PW6B95-D3(BJ)//ωB97X-D3(BJ) run on the reactant complex of the gas-phase oxidative addition Rh(hfac)(CO) + SiH2Cl2 → RhH(SiHCl2)(hfac)(CO), singlet; hfac: hexafluoroacetylacetonate (remark: not checked against measurements) finished: enthalpy at 298 K relative to the separated reactants = -106.5 kJ/mol
r2SCAN+rVV10 run on a single Pt adatom on one layer of pseudomorphic Ru on Pt(111) (remark: not checked against measurements; the program warned about an electronic state; the slab's magnetism may be an artefact; the added element's arrangement is assumed) finished: hopping diffusion barrier in the easiest direction = 0.490 eV
r2SCAN + harmonic transition-state theory run on rhodium aluminide (space group No. 221), I interstitial migration, at 1 bar I2, assuming a dilute solution and no compound formation (remark: not checked against measurements; the small cell strains the interstitial, raising its energy; the small cell strains the saddle, raising its energy) finished: log10 of the permeability in atoms/(m s) (100 °C) = -162.3, log10 of the permeability in atoms/(m s) (400 °C) = -82.3, log10 of the permeability in atoms/(m s) (800 °C) = -45.2
ωB97M-V/SMD//B3LYP-D4 run on aqueous-phase SiF3-AsH2, initial state, bond at the dash not yet attacked finished: Si-As Wiberg bond order (bond to the leaving group) = 1.01, intrinsic atomic orbital charge on the central Si = 1.74 e, intrinsic atomic orbital charge on the leaving As = -0.01 e, HOMO energy = -10.052 eV, LUMO energy (may be a diffuse state) = 0.821 eV